tetragonal (P42/nmc) ZrO2 co-doped with 3.12 at.% Al and 3.12 at.% Ta (cation basis), zero pressure, one Zr30AlTaO64 SQS | r²SCAN (remark: the same calculation in r2SCAN+rVV10 missed its lab check) | mean static relative permittivity at constant strain: 62.7 | smallest principal static relative permittivity, strain-clamped: 18.3 | intermediate principal value of the clamped static dielectric tensor: 83.1 | ε_max^S (static, largest principal value): 86.8
SrTiO3 with the perovskite structure, (110) film clamped to the lattice of SrVO3, space group Imm2, pseudocubic axes a ≤ b, single domain at 0 K and fixed strain | GGA-PBEsol (remark: the same calculation in r2SCAN+rVV10 missed its lab check; functionals disagree over twofold along one direction; functionals disagree on whether it's polar; the cell is polar, so this may be a frozen ferroelectric's response; omits the quantum motion that keeps real SrTiO3 non-polar) | Tr(ε_static)/3: 316 | static dielectric constant perpendicular to the film: 336 | static dielectric tensor component εaa: 408 | static κ along the b axis: 412 | static dielectric constant along c: 129
polar orthorhombic (Pca21) ZrO2 with Ga on 6.25% of the cation sites and compensating vacancies on 1.56% of the O sites, film orientation (001), +2% biaxial strain, Zr30Ga2O63 simulation cell, one quasi-random structure | GGA-PBEsol (remark: not checked against measurements) | mean static relative permittivity at constant strain: 30.9 | out-of-plane static dielectric constant at fixed strain: 35.2 | direction-averaged optical permittivity: 5.42 | εaa(0) at fixed strain, a being the long axis: 23.2 | κ along b (static, fixed strain): 34.3 | static dielectric constant parallel to the polarization axis c at constant strain: 35.2
polar orthorhombic (Pca21) HfO2 with Sc on 12.5% of the cation sites and compensating vacancies on 3.12% of the O sites, film orientation (001), +2% biaxial strain, Hf28Sc4O62 simulation cell, one quasi-random structure | r²SCAN (remark: not checked against measurements) | mean static relative permittivity at constant strain: 25.7 | out-of-plane static dielectric constant at fixed strain: 29.5 | direction-averaged optical permittivity: 4.62 | εaa(0) at fixed strain, a being the long axis: 21.5 | κ along b (static, fixed strain): 26.0 | static dielectric constant parallel to the polarization axis c at constant strain: 29.5
monoclinic (P21/c) ZrO2 where Gd and Si occupy 12.5% and 6.25% of the cation sites and compensating vacancies occupy 3.12% of the O sites, zero pressure, one Zr26Gd4Si2O62 SQS | HSE06 | mean static relative permittivity at constant strain: 19.3 | smallest principal static relative permittivity, strain-clamped: 17.3 | intermediate principal value of the clamped static dielectric tensor: 19.1 | ε_max^S (static, largest principal value): 21.5
rutile-type TiO2 with 1 Ge substituted for Ti per 8 formula units, (101)-oriented film, in-plane lattice fixed to that of MoO2, space group P1, axes as in undistorted rutile, single-domain state at 0 K, strain held fixed | r2SCAN+rVV10 with PBEsol's Born charges and ε∞ (remark: this method missed its lab check; the cell is polar, so this may be a frozen ferroelectric's response; undoped rutile TiO2 comes out much too soft) | Tr(ε_static)/3: 101 | static dielectric constant perpendicular to the film: 88.6 | static dielectric tensor component εaa: 89.4 | static κ along the b axis: 94.0 | static dielectric constant along c: 120
ZrO2 in the tetragonal P42/nmc structure with Er replacing 6.25% of the cations, charge-balanced by vacancies on 1.56% of the O sites, epitaxial constraint: polar phase (001), biaxial strain +2%, orientation of lowest energy for this phase, 1 SQS, Zr30Er2O63 | r²SCAN (remark: the same calculation in r2SCAN+rVV10 missed its lab check; the tetragonal cell is distorted, and is tetragonal only on average) | mean static relative permittivity at constant strain: 32.8 | static ε^S33 in the film frame, with the fourfold axis in the film plane: 32.6 | smallest principal static relative permittivity, strain-clamped: 18.4 | intermediate principal value of the clamped static dielectric tensor: 31.6 | ε_max^S (static, largest principal value): 48.4
rutile TiO2, (101) film at +3% biaxial strain, space group P1, the ideal rutile cell's axes, single domain at 0 K and fixed strain | r2SCAN+rVV10 with PBEsol's Born charges and ε∞ (remark: this method missed its lab check; undoped rutile TiO2 comes out much too soft) | Tr(ε_static)/3: 195 | static dielectric constant perpendicular to the film: 178 | static dielectric tensor component εaa: 144 | static κ along the b axis: 141 | static dielectric constant along c: 299
P21/c ZrO2 with 3.12% of the cations replaced by Y and 3.12% by Nb, zero pressure, one Zr30YNbO64 SQS | LDA | mean static relative permittivity at constant strain: 19.8 | smallest principal static relative permittivity, strain-clamped: 16.1 | intermediate principal value of the clamped static dielectric tensor: 20.7 | ε_max^S (static, largest principal value): 22.7
perovskite-phase SrTiO3 with Ba occupying 1 of the Sr sites in 4 formula units, (110) film at 0% biaxial strain, space group Pm, pseudocubic axes a ≤ b, single domain at 0 K and fixed strain | r2SCAN+rVV10 with PBEsol's Born charges and ε∞ (remark: this method missed its lab check; functionals disagree over twofold along one direction; for one orientation of the dopants; the cell is polar, so this may be a frozen ferroelectric's response; omits the quantum motion that keeps real SrTiO3 non-polar) | Tr(ε_static)/3: 200 | static dielectric constant perpendicular to the film: 145 | static dielectric tensor component εaa: 189 | static κ along the b axis: 189 | static dielectric constant along c: 223
6.25 cat% La-doped polar orthorhombic ZrO2 (Pca21) with charge-compensating vacancies on 1.56% of the oxygen sites and dopants sequentially filling neighboring cation layers perpendicular to the c axis, relaxed lattice, Zr30La2O63 simulation cell | LDA | mean static relative permittivity at constant strain: 26.1 | εaa(0) at fixed strain, a being the long axis: 23.1 | κ along b (static, fixed strain): 26.9 | static dielectric constant parallel to the polarization axis c at constant strain: 28.2
tetragonal (P42/nmc) ZrO2 with Te on 6.25% of the cation sites, stress-free, one quasi-random Zr30Te2O64 cell | HSE06 (remark: the same calculation in r2SCAN+rVV10 missed its lab check; the tetragonal cell is distorted, and is tetragonal only on average) | mean static relative permittivity at constant strain: 49.1 | smallest principal static relative permittivity, strain-clamped: 22.8 | intermediate principal value of the clamped static dielectric tensor: 51.5 | ε_max^S (static, largest principal value): 72.9
anatase-phase TiO2 with 1 Ti replaced by Pb and 2 O replaced by F in a cell of 8 formula units, minimum-energy configuration among those examined, no residual stress, sp. gr. P-42m, anatase parent-cell axes (a ≤ b), monodomain at constant strain and 0 K | GGA-PBEsol (remark: the same calculation in r2SCAN+rVV10 missed its lab check) | Tr(ε_static)/3: 43.3 | static dielectric tensor component εaa: 51.4 | static κ along the b axis: 51.4 | static dielectric constant along c: 27.0
polar orthorhombic (Pca21) ZrO2 with Ba on 6.25% of the cation sites and compensating vacancies on 3.12% of the O sites, stress-free, one quasi-random Zr30Ba2O62 cell | r²SCAN | mean static relative permittivity at constant strain: 27.2 | εaa(0) at fixed strain, a being the long axis: 23.9 | κ along b (static, fixed strain): 27.0 | static dielectric constant parallel to the polarization axis c at constant strain: 30.6
polar orthorhombic (Pca21) HfO2 with In on 12.5% of the cation sites and compensating vacancies on 3.12% of the O sites, zero pressure, one Hf28In4O62 SQS | r²SCAN | mean static relative permittivity at constant strain: 21.5 | εaa(0) at fixed strain, a being the long axis: 19.0 | κ along b (static, fixed strain): 21.7 | static dielectric constant parallel to the polarization axis c at constant strain: 23.8
monoclinic (P21/c) HfO2 with Gd on 12.5% of the cation sites and compensating vacancies on 3.12% of the O sites, clamped to the polar phase's (001) plane at -2% biaxial strain, in its own lowest orientation, one quasi-random Hf28Gd4O62 cell | r2SCAN+rVV10 (remark: not checked against measurements) | mean static relative permittivity at constant strain: 16.6 | out-of-plane static dielectric constant (constant strain, long axis parallel to the film normal, twofold axis perpendicular to it): 15.0 | direction-averaged optical permittivity: 4.52 | smallest principal static relative permittivity, strain-clamped: 14.6 | intermediate principal value of the clamped static dielectric tensor: 17.3 | ε_max^S (static, largest principal value): 18.0